Computed values

- Bi diffusion along the Σ5 (310)[001] symmetric tilt grain boundary in fcc Rh: RPBE (remark: the same calculation in r2SCAN missed its lab check) migration barrier of the pair of substitutional Bi and a vacancy on Rh sites (along [001]) 1.57 eV, migration barrier of the pair of substitutional Bi and a vacancy on Rh sites (along [1-30]) 1.67 eV